{"compound": "InCu4P10", "space_group": "R3m", "method": "r2SCAN meta-GGA", "bulk elastic modulus [GPa]": 68}